First-principles data

Hf2GaC (space group R-3m), +0.75% uniaxial strain along [11-20] / DFT (r2SCAN) / lowest q = 0 optical phonon frequency ν$_{opt}$ (minus sign if imaginary) 117.9 cm-1